A (010) film of LiFePb₂O₆ (slab thickness of about 8 Å, indexed in the ordered cell, Pb atoms nearest the surface replaced with Hf) was studied in DFT-HSE06 (remark: doubtful: the cells may be in different spin or electronic states, so their differences needn't come from the stated change), where its largest spin moment on one atom equals 3.358 μB. Within PBEsol+DMFT, monoclinic Hf₄NbC₅ (C2/m, No. 12) is found to have a largest lasting moment of a d shell in the paramagnet of 0.087 μB and a largest instantaneous moment of a d shell of 1.645 μB.